Compound & System & Functional & Remark & Chlorine-titanium distance in the transition-state geometry, for the bond that forms [Å] & Sulfur-oxygen distance in the transition-state geometry, for the bond that forms [Å] & r(S-Cl) at the TS, bond broken [Å] & Lower limit of the imaginary vibrational frequency at the transition state [cm-1] \\
\hline
(110)-oriented rutile TiO2 with a bare surface & ligand transfer O* + SOCl2 → O-SOCl* + Cl*, which hands Cl to a top Ti atom (originally bonded to 5 O), 1.15 nm² surface cell & r2SCAN+rVV10 & sensitive to the slab's thickness & 2.55 & 2.18 & 2.46 & 166 \\